At the RPBE level, a single Co adatom on Cu(110) under 3% of biaxial tension (remark: the same calculation in r2SCAN+rVV10 missed its lab check on metal adatoms; the adatom is metastable, as it's lower once it enters or rearranges the surface) shows an adsorption energy relative to the free atom (negative = bound) of -3.019 eV.
According to RPBE, F/Ag(110) (single adatom) (remark: not checked against measurements) has an adsorption energy relative to the free atom (negative = bound) of -3.491 eV.
At the r2SCAN+rVV10 level, a single Al adatom on Al(111) with W in a quarter of its top layer (remark: this method missed its lab check on metal adatoms; the added element's arrangement is assumed) shows an adsorption energy relative to the free atom (negative = bound) of -3.026 eV.
According to HSE06+D3(BJ)//r2SCAN+rVV10, an isolated V atom on a single WS2 layer (remark: the same calculation in r2SCAN+rVV10 missed its lab check on metal adatoms) has an adsorption energy relative to the free atom (negative = bound) of -1.685 eV.